PBE+D3(BJ) run on Al₂B₂N₂SbAs (space group Pmm2) finished: enthalpy of mixing ΔH_mix from the P6̄m2 end members AlBNAs and AlBNSb = -0.506 meV per atom